First-principles data

* orthorhombic SRO, at T = 600 K: r2SCAN cubic forces at classical thermal displacements percent of harmonic 25, four phonon percent of heat carrying phonons scattering 20, tunnelling percent of conductivity 22
* Zr3O3N2 (#8), at T = 600 K: r2SCAN cubic forces at classical thermal displacements percent of harmonic 18, four phonon percent of heat carrying phonons scattering 10, tunnelling percent of conductivity 12
* Ba3Al2P4 (Pnma), at 600 K: r2SCAN+rVV10 cubic forces at classical thermal displacements percent of harmonic 28, four phonon percent of heat carrying phonons scattering 9, tunnelling percent of conductivity 19
* ordered Mg0.75Zn0.25O (#65), at T = 600 K: r2SCAN cubic forces at classical thermal displacements percent of harmonic 20, four phonon percent of heat carrying phonons scattering 20, tunnelling percent of conductivity 11
* PdNiAg2O4 (#10), at T = 600 K: r2SCAN+U cubic forces at classical thermal displacements percent of harmonic 22, four phonon percent of heat carrying phonons scattering 23, tunnelling percent of conductivity 3
* RbHoSe2 (R-3m), at 300 K: r2SCAN+rVV10 cubic forces at classical thermal displacements percent of harmonic 21, four phonon percent of heat carrying phonons scattering 9, tunnelling percent of conductivity 2
* MgSb2Te4 (#166), at T = 300 K: r2SCAN+rVV10 cubic forces at classical thermal displacements percent of harmonic 23, four phonon percent of heat carrying phonons scattering 9, tunnelling percent of conductivity 10
* SrCa2Se3 (P-3m1), at 300 K: r2SCAN+rVV10 cubic forces at classical thermal displacements percent of harmonic 19, four phonon percent of heat carrying phonons scattering 12, tunnelling percent of conductivity 1
* ScRhF6 (R-3), at 300 K: r2SCAN cubic forces at classical thermal displacements percent of harmonic 18, four phonon percent of heat carrying phonons scattering 9, tunnelling percent of conductivity 4
* V5Se4 (#12), at T = 600 K: r2SCAN cubic forces at classical thermal displacements percent of harmonic 24, four phonon percent of heat carrying phonons scattering 7, tunnelling percent of conductivity 4
* orthorhombic copper niobate, at T = 300 K: r2SCAN cubic forces at classical thermal displacements percent of harmonic 15, four phonon percent of heat carrying phonons scattering 7, tunnelling percent of conductivity 14
* WCu3O6 (#205), at T = 300 K: r2SCAN cubic forces at classical thermal displacements percent of harmonic 17, four phonon percent of heat carrying phonons scattering 20, tunnelling percent of conductivity 37
* moganite (silica), at T = 600 K: r2SCAN cubic forces at classical thermal displacements percent of harmonic 19, four phonon percent of heat carrying phonons scattering 31, tunnelling percent of conductivity 26
* Nb2Cu3O8 (#2), at T = 300 K: r2SCAN cubic forces at classical thermal displacements percent of harmonic 16, four phonon percent of heat carrying phonons scattering 7, tunnelling percent of conductivity 6
* TiAgTeO6 (#15), at T = 300 K: r2SCAN cubic forces at classical thermal displacements percent of harmonic 15, four phonon percent of heat carrying phonons scattering 8, tunnelling percent of conductivity 4
* orthorhombic ZnSiN2 (Pna21), at 300 K: r2SCAN cubic forces at classical thermal displacements percent of harmonic 12, four phonon percent of heat carrying phonons scattering 4, tunnelling percent of conductivity 0.00
* Bi2PtRuZr2 (#122), at T = 300 K: r2SCAN cubic forces at classical thermal displacements percent of harmonic 14, four phonon percent of heat carrying phonons scattering 3, tunnelling percent of conductivity 2
* Ba7Cr(BO3)6 (P-1), at 300 K: r2SCAN+U cubic forces at classical thermal displacements percent of harmonic 15, four phonon percent of heat carrying phonons scattering 10, tunnelling percent of conductivity 28
* Cm6HfO12 (R-3), at 600 K: r2SCAN cubic forces at classical thermal displacements percent of harmonic 23, four phonon percent of heat carrying phonons scattering 8, tunnelling percent of conductivity 18
* AlZr3C2 MAX phase, at T = 600 K: r2SCAN cubic forces at classical thermal displacements percent of harmonic 18, four phonon percent of heat carrying phonons scattering 12, tunnelling percent of conductivity 5
* IrSiS (#14), at T = 300 K: r2SCAN cubic forces at classical thermal displacements percent of harmonic 12, four phonon percent of heat carrying phonons scattering 2, tunnelling percent of conductivity 0.00
* V2Gd5O12 (#5), at T = 300 K: r2SCAN+U cubic forces at classical thermal displacements percent of harmonic 15, four phonon percent of heat carrying phonons scattering 5, tunnelling percent of conductivity 7
* CrTmTeO6 (#163), at T = 600 K: r2SCAN+U cubic forces at classical thermal displacements percent of harmonic 19, four phonon percent of heat carrying phonons scattering 7, tunnelling percent of conductivity 6
* Mn2TeS6 (C2/m), at 600 K: r2SCAN+rVV10 cubic forces at classical thermal displacements percent of harmonic 23, four phonon percent of heat carrying phonons scattering 12, tunnelling percent of conductivity 5